Relaxed structures from a DFT study of a Ga vacancy near the interface of pseudomorphic Al0.25Ga0.75N on GaN(0001)

They can include metastable forms and reference structures, such as a clean host or a free molecule. Learned potentials proposed many of the starting structures, and made any amorphous part.

A periodic cell (Al20Ga139N160, charge +1), relaxed in r2SCAN:
319
Lattice="12.7344 0 0 0 11.0283 0 0 0 25.7721" pbc="T T T"
N 3.113 1.829 0.718
N 6.317 1.83 0.714
N 9.502 1.809 0.674
N 4.759 4.593 0.719
N 7.946 4.572 0.715
N 6.35 7.337 0.67
N 9.54 7.313 0.716
N 12.714 7.344 0.685
N 3.152 7.355 0.732
N 4.737 10.101 0.723
N 7.926 10.083 0.705
N 11.094 10.081 0.723
N 12.626 1.783 0.778
N 11.158 4.549 0.763
N 1.546 4.559 0.769
N 1.552 10.142 0.768
Ga 4.724 0.914 1.345
Ga 7.905 0.895 1.321
Ga 9.535 3.643 1.329
Ga 6.349 3.666 1.346
Ga 1.561 6.422 1.349
Ga 4.759 6.438 1.34
Ga 7.935 6.412 1.336
Ga 11.139 6.403 1.346
Ga 9.504 9.148 1.335
Ga 6.331 9.169 1.333
Ga 12.699 9.178 1.336
Ga 11.027 0.86 1.434
Ga 1.504 0.958 1.403
Ga 12.722 3.586 1.415
Ga 3.177 3.674 1.355
Ga 3.143 9.199 1.363
N 4.722 0.931 3.302
N 7.916 0.887 3.273
N 9.595 3.589 3.283
N 3.232 3.715 3.304
N 6.38 3.672 3.297
N 11.176 6.347 3.305
N 1.566 6.428 3.307
N 7.961 6.399 3.293
N 4.761 6.466 3.296
N 9.512 9.139 3.284
N 6.325 9.179 3.288
N 12.674 9.239 3.291
N 3.103 9.261 3.317
N 1.411 1.177 3.471
N 0.137 3.404 3.473
Ga 9.592 1.71 3.838
Ga 11.052 10.187 3.844
Ga 6.353 1.836 3.929
Ga 4.814 4.63 3.939
Ga 7.989 4.554 3.925
Ga 6.372 7.347 3.933
Ga 9.563 7.303 3.927
Ga 3.161 7.386 3.934
Ga 12.715 7.365 3.939
Ga 4.746 10.12 3.938
Ga 7.925 10.08 3.914
N 0.171 1.945 4.001
Ga 3.194 1.916 3.979
Ga 11.173 4.486 3.957
Ga 1.661 4.596 3.974
Ga 1.496 10.184 3.963
N 0.134 1.919 5.588
N 9.6 1.833 5.804
N 11.159 10.147 5.808
N 6.404 1.849 5.878
N 3.247 1.879 5.909
N 1.654 4.641 5.905
N 4.817 4.621 5.889
N 7.997 4.596 5.873
N 11.178 4.595 5.883
N 0.014 7.375 5.882
N 3.203 7.383 5.883
N 6.391 7.361 5.883
N 9.577 7.358 5.874
N 1.599 10.142 5.889
N 4.791 10.126 5.886
N 7.971 10.112 5.864
Ga 11.206 0.953 6.4
Ga 4.823 0.93 6.535
Ga 7.998 0.92 6.492
Ga 1.657 0.955 6.473
Ga 0.062 3.72 6.473
Ga 6.401 3.687 6.524
Ga 9.58 3.667 6.497
Ga 7.982 6.438 6.517
Ga 11.162 6.443 6.518
Ga 1.617 6.476 6.534
Ga 4.797 6.457 6.527
Ga 0.001 9.216 6.502
Ga 3.2 9.215 6.525
Ga 6.383 9.198 6.521
Ga 9.568 9.207 6.491
Ga 3.237 3.713 6.551
N 1.608 0.948 8.424
N 7.993 0.931 8.445
N 11.198 0.95 8.374
N 0.032 3.678 8.424
N 9.576 3.681 8.446
N 0.013 9.209 8.449
N 9.578 9.208 8.446
N 4.804 0.931 8.479
N 3.214 3.697 8.488
N 6.393 3.689 8.474
N 7.982 6.444 8.467
N 11.164 6.441 8.463
N 1.609 6.454 8.477
N 4.793 6.451 8.476
N 3.199 9.21 8.474
N 6.387 9.203 8.47
Ga 6.401 1.849 9.111
Ga 9.59 1.845 9.076
Ga 0.028 1.854 9.098
Ga 3.208 1.854 9.105
Ga 1.615 4.612 9.107
Ga 4.805 4.615 9.124
Ga 7.988 4.605 9.108
Ga 11.167 4.6 9.09
Ga 0.014 7.371 9.108
Ga 3.203 7.37 9.121
Ga 6.39 7.364 9.113
Ga 9.573 7.366 9.103
Ga 1.603 10.133 9.093
Ga 4.797 10.122 9.118
Ga 7.982 10.122 9.1
Ga 11.166 10.14 9.078
N 0.016 1.846 11.046
N 9.575 1.843 11.031
N 11.16 4.603 11.045
N 1.601 10.127 11.048
N 11.159 10.13 11.036
N 3.197 1.846 11.053
N 6.388 1.844 11.062
N 1.606 4.607 11.058
N 4.792 4.607 11.072
N 7.982 4.604 11.06
N 0.013 7.367 11.055
N 3.197 7.361 11.07
N 6.384 7.361 11.061
N 9.567 7.362 11.056
N 4.792 10.119 11.068
N 7.973 10.12 11.053
Ga 1.607 0.931 11.705
Ga 4.79 0.93 11.706
Ga 7.982 0.928 11.699
Ga 11.158 0.93 11.701
Ga 0.014 3.686 11.693
Ga 3.197 3.684 11.706
Ga 6.386 3.685 11.698
Ga 9.571 3.679 11.696
Ga 1.601 6.445 11.707
Ga 4.792 6.446 11.714
Ga 7.975 6.443 11.706
Ga 11.158 6.442 11.699
Ga 0.01 9.205 11.697
Ga 3.193 9.203 11.696
Ga 6.384 9.198 11.708
Ga 9.568 9.203 11.686
N 0.007 3.681 13.638
N 6.375 3.682 13.643
N 3.187 9.198 13.642
N 9.56 9.197 13.634
N 1.628 0.943 13.662
N 4.751 0.944 13.664
N 8 0.943 13.659
N 11.12 0.943 13.658
N 3.189 3.646 13.664
N 9.56 3.643 13.656
N 1.566 6.456 13.664
N 4.813 6.458 13.67
N 7.936 6.456 13.664
N 11.18 6.455 13.659
N 0.005 9.162 13.657
N 6.375 9.161 13.666
Ga 0.006 1.844 14.286
Al 3.189 1.844 14.273
Ga 6.375 1.843 14.284
Al 9.559 1.843 14.271
Ga 1.597 4.6 14.286
Ga 4.782 4.6 14.287
Ga 7.968 4.599 14.284
Ga 11.149 4.599 14.283
Al 0.005 7.358 14.269
Ga 3.188 7.359 14.287
Al 6.374 7.357 14.274
Ga 9.558 7.358 14.282
Ga 1.596 10.115 14.286
Ga 4.78 10.115 14.286
Ga 7.968 10.115 14.283
Ga 11.149 10.115 14.284
N 3.181 1.839 16.168
N 9.551 1.839 16.166
N 6.366 1.874 16.242
N 12.733 1.875 16.243
N 1.559 4.578 16.244
N 4.804 4.578 16.244
N 7.928 4.577 16.242
N 11.173 4.578 16.241
N 3.181 7.389 16.245
N 6.366 7.353 16.169
N 9.551 7.389 16.241
N 12.733 7.354 16.166
N 1.62 10.093 16.243
N 4.742 10.092 16.243
N 7.99 10.093 16.241
N 11.111 10.092 16.241
Ga 4.766 0.923 16.85
Ga 7.963 0.923 16.848
Ga 11.134 0.923 16.85
Al 6.365 3.676 16.845
Ga 9.55 3.67 16.849
Al 12.732 3.677 16.847
Ga 7.952 6.437 16.848
Ga 11.148 6.437 16.849
Al 3.18 9.191 16.847
Ga 6.365 9.184 16.849
Al 9.549 9.19 16.844
Ga 1.596 0.923 16.851
Ga 3.18 3.67 16.852
Ga 1.582 6.437 16.852
Ga 4.779 6.438 16.85
Ga 12.732 9.183 16.851
N 6.357 3.673 18.741
N 12.725 3.672 18.742
N 3.171 9.188 18.742
N 9.542 9.186 18.739
N 1.614 0.935 18.811
N 4.73 0.935 18.811
N 7.981 0.935 18.809
N 11.1 0.934 18.811
N 3.172 3.634 18.812
N 9.543 3.634 18.809
N 1.548 6.448 18.813
N 4.797 6.449 18.811
N 7.917 6.448 18.808
N 11.168 6.448 18.811
N 6.356 9.149 18.809
N 12.725 9.147 18.812
Al 3.17 1.835 19.418
Ga 6.355 1.84 19.413
Al 9.54 1.834 19.412
Ga 12.724 1.841 19.416
Ga 1.575 4.587 19.419
Ga 4.769 4.588 19.415
Ga 7.944 4.587 19.413
Ga 11.14 4.587 19.416
Al 6.356 7.348 19.41
Al 12.725 7.348 19.419
Ga 3.172 7.356 19.417
Ga 9.542 7.353 19.413
Ga 1.586 10.104 19.418
Ga 4.757 10.103 19.415
Ga 7.954 10.102 19.411
Ga 11.127 10.101 19.414
N 3.159 1.832 21.313
N 9.532 1.83 21.306
N 6.35 7.343 21.303
N 12.719 7.345 21.315
N 6.345 1.867 21.376
N 12.714 1.867 21.38
N 1.54 4.566 21.386
N 4.787 4.569 21.38
N 7.911 4.565 21.376
N 11.163 4.565 21.381
N 3.163 7.385 21.382
N 9.538 7.378 21.376
N 1.604 10.087 21.384
N 4.72 10.084 21.379
N 7.974 10.081 21.373
N 11.093 10.08 21.378
Ga 1.574 0.918 21.989
Ga 4.744 0.916 21.982
Ga 7.944 0.914 21.972
Ga 11.116 0.912 21.973
Ga 3.164 3.661 21.989
Al 6.348 3.668 21.976
Ga 9.536 3.66 21.98
Al 12.717 3.662 21.99
Ga 1.568 6.425 21.987
Ga 4.763 6.431 21.976
Ga 7.935 6.427 21.972
Ga 11.134 6.424 21.982
Al 3.16 9.185 21.986
Ga 6.346 9.175 21.972
Al 9.532 9.178 21.975
Ga 12.717 9.176 21.985
N 4.699 0.933 23.948
N 7.962 0.926 23.934
N 11.074 0.921 23.936
N 9.537 3.621 23.949
N 12.714 3.647 23.896
N 6.344 3.667 23.872
N 4.784 6.447 23.939
N 7.902 6.439 23.933
N 11.162 6.43 23.949
N 6.335 9.139 23.932
N 3.146 9.186 23.889
N 9.526 9.171 23.872
N 1.585 0.937 23.961
N 3.156 3.625 23.959
N 1.534 6.433 23.955
N 12.713 9.142 23.955
Ga 6.333 1.832 24.529
Al 9.521 1.817 24.542
Ga 4.758 4.587 24.535
Ga 7.936 4.579 24.53
Ga 3.159 7.349 24.543
Al 6.346 7.341 24.54
Ga 9.531 7.334 24.531
Ga 4.743 10.098 24.537
Ga 7.933 10.09 24.523
Ga 11.106 10.095 24.535
Al 3.142 1.829 24.57
Ga 12.681 1.815 24.561
Ga 1.558 4.573 24.562
Ga 11.137 4.57 24.556
Al 12.713 7.34 24.553
Ga 1.566 10.112 24.561

A periodic cell (Al20Ga139N160, charge +1), relaxed in r2SCAN:
319
Lattice="12.7344 0 0 0 11.0283 0 0 0 25.7721" pbc="T T T"
N 3.223 1.849 0.648
N 6.413 1.848 0.724
N 0.07 1.867 0.68
N 9.574 1.866 0.656
N 1.615 4.597 0.695
N 4.804 4.602 0.707
N 7.981 4.612 0.714
N 11.16 4.608 0.695
N 0.023 7.358 0.664
N 3.207 7.357 0.706
N 6.39 7.37 0.668
N 9.576 7.384 0.722
N 1.62 10.106 0.69
N 4.803 10.119 0.713
N 7.998 10.131 0.729
N 11.177 10.108 0.709
Ga 11.204 0.949 0.888
Ga 4.794 0.935 1.341
Ga 3.203 3.672 1.326
Ga 6.387 3.69 1.347
Ga 9.579 3.708 1.328
Ga 1.615 6.428 1.335
Ga 4.801 6.443 1.333
Ga 11.173 6.445 1.336
Ga 7.974 6.459 1.33
Ga 0.053 9.184 1.325
Ga 3.21 9.193 1.348
Ga 6.392 9.201 1.34
Ga 1.648 0.918 1.386
Ga 8.003 0.938 1.355
Ga 0.021 3.692 1.391
Ga 9.58 9.213 1.362
N 1.74 0.839 3.245
N 4.854 0.932 3.294
N 8.105 0.964 3.326
N 3.208 3.675 3.281
N 6.397 3.692 3.303
N 9.563 3.723 3.289
N 12.715 3.775 3.261
N 1.623 6.427 3.291
N 4.813 6.43 3.29
N 7.982 6.478 3.292
N 11.143 6.481 3.292
N 0.05 9.182 3.285
N 3.24 9.152 3.296
N 6.424 9.217 3.301
N 9.634 9.283 3.328
Ga 3.174 1.825 3.891
Ga 6.404 1.859 3.934
Ga 1.573 4.537 3.894
Ga 4.779 4.592 3.923
Ga 7.955 4.646 3.933
Ga 11.185 4.616 3.907
Ga 0.038 7.319 3.922
Ga 3.21 7.333 3.923
Ga 6.377 7.375 3.932
Ga 9.573 7.379 3.936
Ga 1.652 10.133 3.893
Ga 4.798 10.121 3.916
Ga 8.001 10.144 3.958
Ga 9.532 2.024 4.098
Ga 11.275 9.994 4.064
N 11.891 1.475 4.581
N 12.549 1.773 5.649
N 3.137 1.827 5.867
N 6.33 1.837 5.889
N 1.554 4.553 5.871
N 4.751 4.582 5.883
N 7.932 4.594 5.889
N 11.08 4.607 5.874
N 3.171 7.323 5.884
N 6.351 7.349 5.888
N 9.525 7.343 5.889
N 12.72 7.331 5.883
N 1.574 10.053 5.863
N 4.759 10.101 5.879
N 7.943 10.11 5.909
N 9.462 1.845 5.99
N 11.112 10.05 5.963
Ga 1.572 0.85 6.427
Ga 4.731 0.909 6.511
Ga 3.155 3.658 6.509
Ga 6.336 3.674 6.531
Ga 12.66 3.708 6.467
Ga 1.58 6.401 6.511
Ga 4.76 6.417 6.523
Ga 7.93 6.429 6.532
Ga 11.121 6.436 6.527
Ga 3.179 9.161 6.512
Ga 6.339 9.182 6.529
Ga 10.925 0.799 6.633
Ga 7.863 0.902 6.576
Ga 9.512 3.718 6.579
Ga 0.02 9.143 6.561
Ga 9.49 9.141 6.569
N 1.541 0.913 8.402
N 12.701 3.649 8.429
N 4.745 0.909 8.467
N 7.923 0.907 8.512
N 11.108 0.904 8.509
N 3.161 3.665 8.464
N 6.345 3.668 8.484
N 9.523 3.676 8.509
N 1.571 6.415 8.466
N 4.757 6.423 8.476
N 7.939 6.426 8.483
N 11.123 6.424 8.479
N 3.162 9.18 8.47
N 6.346 9.182 8.481
N 9.524 9.177 8.508
N 12.717 9.172 8.495
Ga 3.146 1.826 9.085
Ga 6.324 1.833 9.133
Ga 12.72 1.831 9.11
Ga 1.569 4.577 9.095
Ga 4.747 4.587 9.117
Ga 7.925 4.596 9.138
Ga 11.126 4.588 9.123
Ga 3.163 7.339 9.112
Ga 6.343 7.345 9.121
Ga 9.53 7.331 9.138
Ga 12.722 7.329 9.125
Ga 1.576 10.108 9.104
Ga 4.753 10.101 9.115
Ga 7.926 10.095 9.146
Ga 11.127 10.072 9.15
Ga 9.502 1.844 9.15
N 3.158 1.827 11.041
N 6.344 1.83 11.079
N 9.531 1.831 11.082
N 12.716 1.827 11.056
N 1.572 4.584 11.052
N 4.753 4.588 11.068
N 7.942 4.591 11.083
N 11.128 4.588 11.07
N 3.166 7.342 11.065
N 6.351 7.346 11.069
N 9.536 7.339 11.083
N 12.72 7.343 11.069
N 1.574 10.109 11.057
N 4.761 10.104 11.067
N 7.94 10.102 11.089
N 11.129 10.101 11.085
Ga 1.577 0.913 11.71
Ga 4.748 0.913 11.709
Ga 7.936 0.913 11.726
Ga 11.127 0.914 11.72
Ga 3.163 3.663 11.7
Ga 6.345 3.671 11.71
Ga 9.535 3.673 11.722
Ga 12.721 3.667 11.702
Ga 1.577 6.421 11.708
Ga 4.759 6.427 11.712
Ga 7.939 6.429 11.724
Ga 11.132 6.426 11.721
Ga 3.167 9.183 11.695
Ga 6.346 9.18 11.721
Ga 9.533 9.18 11.717
Ga 12.727 9.18 11.715
N 12.725 3.67 13.643
N 3.172 9.186 13.64
N 1.612 0.933 13.665
N 4.731 0.933 13.665
N 7.979 0.934 13.677
N 11.103 0.933 13.672
N 3.172 3.634 13.659
N 9.542 3.637 13.674
N 6.356 3.672 13.65
N 1.552 6.444 13.665
N 4.797 6.447 13.668
N 7.918 6.448 13.677
N 11.165 6.446 13.674
N 6.356 9.151 13.674
N 9.542 9.186 13.656
N 12.727 9.15 13.669
Al 3.174 1.835 14.273
Ga 6.355 1.835 14.291
Al 9.542 1.835 14.28
Ga 12.727 1.834 14.291
Ga 1.584 4.589 14.286
Ga 4.764 4.591 14.286
Ga 7.949 4.591 14.293
Ga 11.136 4.59 14.293
Ga 3.175 7.349 14.285
Al 6.357 7.348 14.279
Ga 9.543 7.348 14.295
Al 12.729 7.347 14.275
Ga 1.585 10.106 14.289
Ga 4.764 10.106 14.287
Ga 7.949 10.105 14.295
Ga 11.136 10.105 14.292
N 3.181 1.837 16.165
N 9.55 1.837 16.172
N 6.365 1.873 16.244
N 12.733 1.873 16.244
N 1.559 4.576 16.239
N 4.803 4.577 16.24
N 7.927 4.576 16.246
N 11.172 4.576 16.245
N -0.001 7.352 16.166
N 3.182 7.387 16.239
N 6.365 7.351 16.169
N 9.549 7.387 16.247
N 1.621 10.091 16.242
N 4.742 10.091 16.24
N 7.988 10.091 16.248
N 11.111 10.091 16.245
Ga 1.598 0.922 16.848
Ga 4.767 0.921 16.846
Al 0 3.675 16.844
Ga 3.183 3.668 16.845
Al 6.365 3.676 16.843
Ga 1.586 6.436 16.844
Ga 4.78 6.436 16.847
Ga 7.951 6.437 16.85
Ga 11.149 6.437 16.848
Ga -0.001 9.182 16.848
Al 3.183 9.189 16.841
Ga 6.365 9.182 16.848
Al 9.55 9.19 16.847
Ga 7.964 0.923 16.851
Ga 11.136 0.922 16.851
Ga 9.549 3.668 16.851
N 0.006 3.678 18.735
N 6.372 3.679 18.733
N 3.191 9.192 18.732
N 9.557 9.194 18.739
N 1.631 0.941 18.804
N 4.749 0.94 18.801
N 7.999 0.942 18.808
N 11.116 0.94 18.809
N 3.191 3.641 18.8
N 9.556 3.64 18.808
N 1.566 6.455 18.799
N 4.815 6.455 18.802
N 7.931 6.455 18.805
N 11.181 6.456 18.802
N 0.005 9.155 18.805
N 6.373 9.155 18.804
Ga 0.007 1.847 19.408
Al 3.194 1.842 19.402
Ga 6.373 1.849 19.406
Al 9.558 1.841 19.411
Ga 1.596 4.596 19.402
Ga 4.788 4.596 19.407
Ga 7.957 4.596 19.407
Ga 11.155 4.596 19.404
Al 0.008 7.353 19.403
Ga 3.191 7.361 19.405
Al 6.373 7.356 19.407
Ga 9.557 7.361 19.407
Ga 1.607 10.107 19.402
Ga 4.777 10.109 19.407
Ga 7.969 10.109 19.407
Ga 11.144 10.109 19.41
N 3.203 1.844 21.29
N 9.566 1.843 21.307
N 0.014 7.355 21.291
N 6.38 7.36 21.298
N 0.014 1.881 21.372
N 6.381 1.883 21.364
N 1.576 4.583 21.357
N 4.823 4.582 21.364
N 7.936 4.585 21.366
N 11.187 4.586 21.362
N 3.199 7.395 21.362
N 9.563 7.396 21.366
N 1.642 10.092 21.36
N 4.758 10.096 21.365
N 8.004 10.096 21.367
N 11.124 10.098 21.378
Ga 1.624 0.924 21.953
Ga 4.786 0.928 21.967
Ga 7.972 0.926 21.962
Ga 11.153 0.931 21.969
Al 0.016 3.691 21.955
Ga 3.199 3.675 21.964
Al 6.38 3.682 21.97
Ga 9.562 3.684 21.958
Ga 1.602 6.442 21.964
Ga 4.796 6.442 21.968
Ga 7.964 6.445 21.969
Ga 11.162 6.446 21.966
Ga 0.022 9.183 21.956
Al 3.203 9.194 21.966
Ga 6.38 9.189 21.971
Al 9.559 9.194 21.964
N 0.022 3.7 23.846
N 1.666 0.941 23.907
N 4.77 0.946 23.925
N 8.009 0.946 23.925
N 3.205 3.643 23.917
N 6.387 3.683 23.866
N 9.565 3.656 23.918
N 1.579 6.462 23.92
N 4.832 6.462 23.925
N 7.943 6.466 23.931
N 11.195 6.467 23.925
N 0.028 9.149 23.916
N 3.21 9.196 23.858
N 6.391 9.162 23.932
N 9.562 9.196 23.863
N 11.134 0.951 23.968
Al 3.217 1.847 24.534
Ga 0.077 1.88 24.476
Ga 6.385 1.852 24.536
Al 9.544 1.869 24.491
Ga 1.616 4.606 24.526
Ga 4.796 4.602 24.527
Ga 7.968 4.609 24.527
Ga 11.167 4.607 24.523
Al 0.026 7.352 24.535
Ga 3.205 7.364 24.528
Al 6.384 7.364 24.539
Ga 9.569 7.362 24.533
Ga 1.627 10.112 24.523
Ga 4.792 10.116 24.532
Ga 7.979 10.118 24.536
Ga 11.165 10.076 24.474

A periodic cell (Al20Ga139N160, charge +1), relaxed in r2SCAN:
319
Lattice="12.7344 0 0 0 11.0283 0 0 0 25.7721" pbc="T T T"
N 9.547 1.882 0.566
N 3.186 1.837 0.663
N 6.403 1.809 0.747
N 12.692 1.803 0.748
N 1.587 4.577 0.711
N 4.784 4.584 0.717
N 7.954 4.587 0.705
N 11.15 4.58 0.7
N -0.001 7.345 0.667
N 3.179 7.347 0.713
N 6.366 7.35 0.664
N 9.552 7.313 0.692
N 1.585 10.096 0.7
N 4.769 10.102 0.715
N 7.972 10.073 0.675
N 11.124 10.08 0.681
Ga 8.046 0.891 1.242
Ga 1.585 0.913 1.349
Ga 4.77 0.915 1.32
Ga 11.049 0.899 1.266
Ga 3.182 3.665 1.332
Ga 6.376 3.664 1.326
Ga 9.554 3.676 1.307
Ga 1.581 6.423 1.335
Ga 4.78 6.436 1.325
Ga 7.949 6.426 1.325
Ga 11.155 6.416 1.329
Ga 9.551 9.137 1.33
Ga 3.171 9.188 1.347
Ga 6.37 9.186 1.317
Ga 12.723 9.184 1.32
Ga 12.73 3.645 1.372
N 8.656 0.672 3.115
N 10.336 0.654 3.105
N 1.728 0.842 3.234
N 4.804 0.919 3.289
N 3.197 3.688 3.297
N 6.375 3.69 3.296
N 0.008 3.813 3.266
N 9.553 3.756 3.282
N 7.929 6.42 3.287
N 11.161 6.428 3.288
N 1.594 6.457 3.295
N 4.782 6.46 3.289
N 9.545 9.018 3.28
N 3.179 9.198 3.303
N 6.387 9.224 3.285
N 12.694 9.227 3.286
Ga 3.127 1.857 3.941
Ga 1.591 4.592 3.943
Ga 4.754 4.642 3.937
Ga 9.545 7.259 3.949
Ga 3.18 7.363 3.938
Ga 6.37 7.372 3.933
Ga 12.731 7.371 3.93
Ga 8.04 10.014 3.923
Ga 11.048 10.034 3.927
Ga 1.556 10.133 3.943
Ga 4.776 10.107 3.937
Ga 6.136 1.989 4.039
Ga 7.95 4.624 3.952
Ga 11.179 4.609 3.956
Ga 9.608 2.072 4.099
N 6.374 1.849 5.902
N 3.197 1.851 5.889
N 1.6 4.612 5.894
N 4.784 4.605 5.888
N 7.961 4.606 5.901
N 11.14 4.614 5.904
N 9.548 7.344 5.9
N 3.188 7.36 5.888
N 6.369 7.366 5.886
N 12.733 7.368 5.885
N 1.59 10.114 5.89
N 4.777 10.117 5.886
N 7.966 10.119 5.869
N 11.125 10.119 5.87
N 9.551 1.885 5.966
N 12.73 1.853 6.054
Ga 1.586 0.932 6.503
Ga 4.757 0.91 6.55
Ga 7.969 0.912 6.537
Ga 11.159 0.922 6.529
Ga 0.006 3.685 6.519
Ga 3.183 3.689 6.535
Ga 1.591 6.448 6.529
Ga 4.776 6.449 6.533
Ga 7.954 6.449 6.546
Ga 11.151 6.448 6.543
Ga 3.178 9.197 6.529
Ga 6.368 9.201 6.527
Ga 9.551 9.186 6.537
Ga 12.729 9.206 6.523
Ga 6.374 3.711 6.562
Ga 9.558 3.73 6.593
N 1.601 0.925 8.482
N 4.779 0.928 8.486
N 7.956 0.926 8.478
N 11.133 0.92 8.495
N 0.001 3.698 8.497
N 3.187 3.687 8.483
N 6.369 3.685 8.497
N 9.55 3.697 8.52
N 1.593 6.447 8.48
N 4.777 6.442 8.481
N 7.955 6.442 8.491
N 11.143 6.447 8.49
N 3.186 9.198 8.48
N 6.369 9.201 8.476
N 9.547 9.196 8.483
N 12.73 9.202 8.475
Ga 0.003 1.847 9.106
Ga 3.183 1.849 9.123
Ga 6.368 1.843 9.133
Ga 9.549 1.847 9.129
Ga 1.596 4.611 9.124
Ga 4.771 4.608 9.132
Ga 7.956 4.612 9.149
Ga 11.15 4.614 9.142
Ga 0.003 7.365 9.123
Ga 3.184 7.361 9.123
Ga 6.365 7.364 9.126
Ga 9.55 7.358 9.131
Ga 1.59 10.117 9.118
Ga 4.776 10.115 9.126
Ga 7.957 10.116 9.128
Ga 11.142 10.113 9.129
N 0 1.842 11.067
N 3.185 1.845 11.07
N 6.368 1.841 11.078
N 9.549 1.844 11.074
N 1.596 4.604 11.076
N 4.773 4.603 11.079
N 7.958 4.604 11.09
N 11.142 4.605 11.088
N 0.001 7.36 11.071
N 3.184 7.356 11.074
N 6.366 7.36 11.072
N 9.55 7.356 11.079
N 1.589 10.116 11.071
N 4.778 10.117 11.074
N 7.956 10.117 11.076
N 11.144 10.115 11.078
Ga 1.591 0.926 11.713
Ga 4.773 0.924 11.719
Ga 7.96 0.924 11.723
Ga 11.143 0.926 11.715
Ga 0.003 3.68 11.707
Ga 3.183 3.681 11.719
Ga 6.364 3.681 11.714
Ga 9.551 3.681 11.723
Ga 1.591 6.441 11.718
Ga 4.776 6.441 11.72
Ga 7.956 6.444 11.725
Ga 11.146 6.444 11.723
Ga 0.001 9.195 11.718
Ga 3.183 9.196 11.705
Ga 6.366 9.195 11.721
Ga 9.549 9.196 11.71
N 3.183 9.193 13.648
N 1.622 0.94 13.67
N 4.743 0.939 13.673
N 7.989 0.94 13.676
N 11.112 0.94 13.672
N 3.183 3.643 13.674
N 9.55 3.643 13.677
N 0.001 3.678 13.65
N 6.365 3.678 13.654
N 1.561 6.454 13.673
N 4.805 6.454 13.674
N 7.927 6.455 13.678
N 11.173 6.455 13.676
N 0 9.158 13.673
N 6.366 9.158 13.675
N 9.549 9.194 13.652
Ga 0 1.84 14.291
Al 3.182 1.84 14.278
Ga 6.365 1.84 14.294
Al 9.551 1.84 14.28
Ga 1.591 4.598 14.292
Ga 4.774 4.598 14.294
Ga 7.957 4.597 14.294
Ga 11.144 4.597 14.292
Al 0.001 7.355 14.279
Ga 3.183 7.356 14.292
Al 6.365 7.355 14.281
Ga 9.55 7.355 14.294
Ga 1.592 10.112 14.291
Ga 4.773 10.111 14.293
Ga 7.958 10.111 14.294
Ga 11.142 10.112 14.291
N 3.183 1.838 16.17
N 9.55 1.837 16.171
N 0 1.872 16.244
N 6.365 1.872 16.247
N 1.561 4.577 16.245
N 4.804 4.577 16.247
N 7.927 4.576 16.246
N 11.173 4.576 16.245
N 0.001 7.352 16.17
N 3.183 7.388 16.246
N 6.365 7.352 16.172
N 9.55 7.387 16.246
N 1.623 10.091 16.244
N 4.742 10.091 16.246
N 7.988 10.091 16.247
N 11.111 10.09 16.245
Ga 1.598 0.922 16.849
Ga 7.964 0.922 16.849
Ga 11.136 0.922 16.848
Al 0 3.675 16.843
Al 6.365 3.675 16.845
Ga 9.55 3.668 16.849
Ga 1.586 6.435 16.85
Ga 7.951 6.436 16.848
Ga 11.149 6.436 16.847
Ga 0 9.182 16.848
Al 3.182 9.189 16.846
Ga 6.364 9.182 16.85
Al 9.55 9.189 16.844
Ga 4.767 0.922 16.85
Ga 3.182 3.667 16.852
Ga 4.779 6.436 16.851
N 0.001 3.672 18.734
N 6.364 3.672 18.735
N 3.182 9.186 18.738
N 9.549 9.185 18.734
N 1.625 0.934 18.805
N 4.74 0.934 18.806
N 7.99 0.934 18.805
N 11.109 0.934 18.804
N 3.182 3.633 18.809
N 9.55 3.635 18.805
N 1.559 6.447 18.806
N 4.806 6.447 18.807
N 7.923 6.448 18.803
N 11.176 6.448 18.802
N 0.001 9.148 18.804
N 6.363 9.148 18.805
Ga 0.001 1.84 19.404
Al 3.182 1.833 19.411
Ga 6.364 1.841 19.406
Al 9.55 1.833 19.403
Ga 1.585 4.587 19.409
Ga 4.779 4.587 19.41
Ga 7.949 4.588 19.403
Ga 11.15 4.588 19.402
Al 0 7.347 19.404
Al 6.364 7.347 19.405
Ga 3.182 7.354 19.41
Ga 9.55 7.352 19.402
Ga 1.597 10.103 19.409
Ga 4.767 10.103 19.409
Ga 7.962 10.1 19.402
Ga 11.137 10.1 19.402
N 3.182 1.83 21.303
N 9.55 1.831 21.294
N 0.001 7.343 21.294
N 6.363 7.344 21.295
N 0.001 1.868 21.362
N 6.363 1.869 21.366
N 1.558 4.568 21.37
N 4.807 4.569 21.371
N 7.919 4.569 21.361
N 11.181 4.569 21.36
N 3.182 7.383 21.37
N 9.55 7.376 21.36
N 1.624 10.085 21.369
N 4.739 10.085 21.368
N 7.989 10.079 21.361
N 11.109 10.079 21.359
Ga 9.55 3.671 21.945
Ga 1.595 0.917 21.971
Ga 4.768 0.916 21.971
Ga 7.96 0.912 21.952
Ga 11.139 0.912 21.952
Al 0 3.665 21.969
Ga 3.182 3.662 21.969
Al 6.365 3.666 21.97
Ga 1.584 6.428 21.969
Ga 4.779 6.429 21.969
Ga 7.949 6.429 21.96
Ga 11.151 6.428 21.961
Ga 0 9.173 21.961
Al 3.181 9.183 21.969
Ga 6.362 9.174 21.961
Al 9.55 9.177 21.953
N 9.55 9.167 23.845
N 1.62 0.933 23.936
N 4.743 0.932 23.938
N 7.99 0.922 23.911
N 11.108 0.922 23.909
N 3.183 3.628 23.928
N 9.549 3.646 23.897
N -0.001 3.656 23.868
N 6.366 3.659 23.872
N 1.555 6.44 23.93
N 4.807 6.443 23.931
N 7.917 6.443 23.92
N 11.182 6.441 23.92
N 0 9.136 23.918
N 6.359 9.138 23.92
N 3.181 9.181 23.865
Al 3.181 1.832 24.536
Ga 6.376 1.825 24.528
Al 9.55 1.846 24.467
Ga 12.722 1.824 24.535
Ga 1.585 4.58 24.528
Ga 4.776 4.583 24.526
Ga 7.955 4.586 24.514
Ga 11.149 4.582 24.516
Al 0 7.342 24.534
Ga 3.179 7.347 24.527
Al 6.364 7.343 24.531
Ga 9.551 7.334 24.511
Ga 1.59 10.097 24.521
Ga 4.768 10.097 24.525
Ga 7.964 10.082 24.495
Ga 11.134 10.085 24.501
